A pair made of germanium incorporated on the yttrium sublattice and germanium incorporated on the yttrium sublattice in C-type O₃Y₂ (charge +2, on the Y site with 6 O at 2.25 to 2.33 Å, atom: Ge with 4 O at 1.79 to 1.82 Å, part of the defect) was studied in HSE06 ΔSCF on r2SCAN geometries (remark: such values missed their lab check), where its Ge 2p core-level shift with respect to Ge_Y in the +1 charge state equals 0.08 eV.
Within r2SCAN ΔSCF, a pair made of fluorine incorporated on the oxygen sublattice and fluorine incorporated on the oxygen sublattice in α-quartz GeO₂ (charge 0, atom: Ge with 2 O at 1.76 to 1.78 Å, 1 F at 1.78 Å and 1 Ge at 2.46 Å, 1.1 Å from the defect) (remark: such values missed their lab check) is found to have a Ge 2p BE shift vs. pristine crystal of -0.11 eV, an initial-state component of the germanium 2p XPS chemical shift, referenced to the defect-free host of 0.25 eV and a screening contribution to the Ge 2p binding-energy shift with respect to the pristine crystal of -0.36 eV.
Within PBEsol ΔSCF on r2SCAN geometries, a pair made of germanium incorporated on the aluminum sublattice and zirconium incorporated on the aluminum sublattice in α-Al₂O₃ in R3̄c (charge -2, atom: Ge with 3 O at 2.03 to 2.04 Å and 1 Al at 2.48 Å, part of the defect) (remark: such values missed their lab check) is found to have a Ge 2p core-level shift with respect to Ge_Al in the +1 charge state of -4.73 eV.
A Ge atom (bonded to 2 Si at 2.41 to 2.49 Å and 1 Ge at 2.47 Å; 2.0 Å from the defect's centre; 6.2 Å into the Si0.5Ge0.5 from the interface) at a Ge vacancy (charge -1; spin moment 1 μB; 4.9 Å into the Si0.5Ge0.5 from the interface) in a stack of commensurately grown Si₀.₅Ge₀.₅ on the (001) surface of silicon was studied in PBEsol ΔSCF on HSE06 geometries (remark: atoms' shifts narrowly missed their lab check; one small model of the interface; the mean of any spin-split line), where its EB(Ge 2p, with defect) − EB(Ge 2p, same atom without defect) equals -0.72 eV.
Within r2SCAN ΔSCF, an arsenic-vacancy complex in diamond-cubic Ge in Fd3̄m (at the measured lattice, charge -1, atom: Ge with 3 Ge at 2.45 to 2.46 Å and 1 As at 2.48 Å, 2.5 Å from the defect) (remark: such values missed their lab check; the ground state's spin is unsure; one k-point can split like atoms by about 0.3 eV) is found to have a Ge 2p BE shift vs. pristine crystal of -0.12 eV, an initial-state component of the germanium 2p XPS chemical shift, referenced to the defect-free host of -0.11 eV and a screening contribution to the Ge 2p binding-energy shift with respect to the pristine crystal of -0.01 eV.
A Ge atom (bonded to 3 O at 1.88 to 1.92 Å; 1.6 Å from the defect's centre; 5.1 Å into the amorphous GeO2 from the interface) at an O vacancy (charge 0; 4.9 Å into the amorphous GeO2 from the interface) in a stack of GeO₂-on-germanium system with (001) substrate orientation was studied in HSE06 ΔSCF (remark: atoms' shifts narrowly missed their lab check; one small model of the interface; atoms move off their sites; includes this model's interface dipole), where its germanium 2p core-electron binding energy relative to its average inside the Ge with the defect absent equals -0.04 eV.